Simulation summary

Task: estimate the DFT (PBEsol) result for Pd2Ni [I4/mmm].
Answer: elastic constant C12 127.4 GPa, elastic constant C13 183.5 GPa, elastic constant C33 251.9 GPa, elastic constant C44 115.5 GPa, largest spin moment on one atom 0.909 μB and Poisson's ratio (Hill average) 0.337

Q: What does DFT (PBEsol) give for tetragonal Fe$_2$CoPt [#119]?
A: The elastic constant C12 is 223.9 GPa, the elastic constant C13 is 166.1 GPa, the elastic constant C33 is 293.0 GPa, the elastic constant C44 is 93.51 GPa, the largest spin moment on one atom is 2.707 μB and the Poisson's ratio (Hill average) is 0.356.

Task: estimate the DFT (PBEsol) result for CoNi2Zn [R-3m].
Answer: elastic constant C12 137.4 GPa, elastic constant C13 117.1 GPa, elastic constant C33 362.4 GPa, elastic constant C44 72.49 GPa, largest spin moment on one atom 1.626 μB and Poisson's ratio (Hill average) 0.314

Q: What does rVV10 give for trigonal MnSeF [#156]?
A: The elastic constant C12 is 56.35 GPa, the elastic constant C13 is 18.81 GPa, the elastic constant C33 is 33.98 GPa, the elastic constant C44 is 4.78 GPa, the largest spin moment on one atom is 3.787 μB and the Poisson's ratio (Hill average) is 0.377.

Q: What does DFT (PBEsol) give for cubic HfRuFeGa [#216]?
A: The elastic constant C12 is 154.5 GPa, the elastic constant C44 is 96.54 GPa, the largest spin moment on one atom is 0.805 μB, the Poisson's ratio (Hill average) is 0.315, the longitudinal speed of sound in a polycrystal is 5.152 km/s and the transverse speed of sound in a polycrystal is 2.679 km/s.

Task: estimate the DFT (PBEsol) result for FePt2Au [R-3m].
Answer: elastic constant C12 173.2 GPa, elastic constant C13 155.7 GPa, elastic constant C33 312.9 GPa, elastic constant C44 38.91 GPa, largest spin moment on one atom 2.985 μB and Poisson's ratio (Hill average) 0.367

Task: estimate the DFT (PBEsol) result for tetragonal Mn$_3$Co [#123] (remark: doubtful).
Answer: elastic constant C12 137.4 GPa, elastic constant C13 160.9 GPa, elastic constant C33 285.2 GPa, elastic constant C44 145.6 GPa, largest spin moment on one atom 2.439 μB and Poisson's ratio (Hill average) 0.275

Q: What does DFT (PBEsol) give for MgNiN [P4/mmm]?
A: The elastic constant C12 is 67.31 GPa, the elastic constant C13 is 74.64 GPa, the elastic constant C33 is 596.4 GPa, the elastic constant C44 is 48.95 GPa, the largest spin moment on one atom is 0.267 μB and the Poisson's ratio (Hill average) is 0.276.

Q: What does r2SCAN meta-GGA give for NbRu2Fe [P4/mmm]?
A: The elastic constant C12 is 190.1 GPa, the elastic constant C13 is 152.4 GPa, the elastic constant C33 is 380.2 GPa, the elastic constant C44 is 96.47 GPa, the largest spin moment on one atom is 3.453 μB and the Poisson's ratio (Hill average) is 0.309.

Q: What does DFT (PBEsol) give for cubic TiMn$_2$Sb [#225]?
A: The elastic constant C12 is 147.5 GPa, the elastic constant C44 is 123.4 GPa, the largest spin moment on one atom is 0.604 μB, the Poisson's ratio (Hill average) is 0.277, the longitudinal speed of sound in a polycrystal is 6.412 km/s and the transverse speed of sound in a polycrystal is 3.563 km/s.

Task: estimate the DFT (PBEsol) result for tetragonal Pt$_2$NiAg [#123].
Answer: elastic constant C12 134.1 GPa, elastic constant C13 178.1 GPa, elastic constant C33 258.1 GPa, elastic constant C44 82.42 GPa, largest spin moment on one atom 0.775 μB and Poisson's ratio (Hill average) 0.353

Q: What does DFT (PBEsol) give for cubic HfMnIrRh [#216]?
A: The elastic constant C12 is 188.1 GPa, the elastic constant C44 is 110.9 GPa, the largest spin moment on one atom is 3.872 μB, the Poisson's ratio (Hill average) is 0.353, the longitudinal speed of sound in a polycrystal is 4.586 km/s and the transverse speed of sound in a polycrystal is 2.183 km/s.

Task: estimate the DFT (PBEsol) result for cubic TiRhCoSn [#216] (remark: not the ground state).
Answer: elastic constant C12 178.2 GPa, elastic constant C44 90.84 GPa, largest spin moment on one atom 1.279 μB and Poisson's ratio (Hill average) 0.391

Task: estimate the DFT (PBEsol) result for tetragonal PdNi$_3$ [#123].
Answer: elastic constant C12 128.6 GPa, elastic constant C13 184.7 GPa, elastic constant C33 267.9 GPa, elastic constant C44 130.2 GPa, largest spin moment on one atom 0.690 μB and Poisson's ratio (Hill average) 0.319

Task: estimate the DFT (PBEsol) result for cubic Mn$_2$FeGa [#225].
Answer: elastic constant C12 162.4 GPa, elastic constant C44 133.1 GPa, largest spin moment on one atom 2.582 μB and Poisson's ratio (Hill average) 0.327

Task: estimate the DFT (PBEsol) result for tetragonal CrIr$_2$Rh [#119].
Answer: elastic constant C12 239.8 GPa, elastic constant C13 211.7 GPa, elastic constant C33 549.9 GPa, elastic constant C44 253.0 GPa, largest spin moment on one atom 1.308 μB and Poisson's ratio (Hill average) 0.236

Q: What does DFT (PBEsol) give for tetragonal RuCoCu$_2$ [#123]?
A: The elastic constant C12 is 188.4 GPa, the elastic constant C13 is 175.9 GPa, the elastic constant C33 is 249.9 GPa, the elastic constant C44 is 115.9 GPa, the largest spin moment on one atom is 1.727 μB and the Poisson's ratio (Hill average) is 0.351.

Q: What does DFT (PBEsol) give for rhombohedral LaCrAs$_2$ [#166]?
A: The elastic constant C12 is 48.02 GPa, the elastic constant C13 is 66.49 GPa, the elastic constant C33 is 114.0 GPa, the elastic constant C44 is 63.62 GPa, the largest spin moment on one atom is 2.832 μB and the Poisson's ratio (Hill average) is 0.275.

Q: What does DFT (PBEsol) give for tetragonal Fe$_2$PdNi [#139]?
A: The elastic constant C12 is 193.7 GPa, the elastic constant C13 is 152.9 GPa, the elastic constant C33 is 318.3 GPa, the elastic constant C44 is 119.1 GPa, the largest spin moment on one atom is 2.772 μB and the Poisson's ratio (Hill average) is 0.310.

Task: estimate the DFT (PBEsol) result for RhPt2Zn [R-3m].
Answer: elastic constant C12 177.2 GPa, elastic constant C13 166.0 GPa, elastic constant C33 405.5 GPa, elastic constant C44 73.27 GPa, largest spin moment on one atom 0.318 μB and Poisson's ratio (Hill average) 0.336

Q: What does DFT (PBEsol) give for tetragonal ScHfRuCo [#99]?
A: The elastic constant C12 is 114.5 GPa, the elastic constant C13 is 88.94 GPa, the elastic constant C33 is 284.6 GPa, the elastic constant C44 is 63.55 GPa, the Poisson's ratio (Hill average) is 0.295 and the longitudinal speed of sound in a polycrystal is 5.113 km/s.

Task: estimate the DFT (PBEsol) result for FePd2Zn [P4/mmm].
Answer: elastic constant C12 98.02 GPa, elastic constant C13 153.1 GPa, elastic constant C33 232.8 GPa, elastic constant C44 106.6 GPa, largest spin moment on one atom 3.024 μB and Poisson's ratio (Hill average) 0.314

Task: estimate the DFT (PBEsol) result for cubic TiVFeCo [#216].
Answer: elastic constant C12 171.8 GPa, elastic constant C44 71.65 GPa, largest spin moment on one atom 1.034 μB, Poisson's ratio (Hill average) 0.355, longitudinal speed of sound in a polycrystal 6.478 km/s and transverse speed of sound in a polycrystal 3.075 km/s

Task: estimate the DFT (PBEsol) result for rhombohedral BaGdO$_2$ [#166].
Answer: elastic constant C12 62.77 GPa, elastic constant C13 69.66 GPa, elastic constant C33 170.0 GPa, elastic constant C44 69.69 GPa, largest spin moment on one atom 6.821 μB and Poisson's ratio (Hill average) 0.248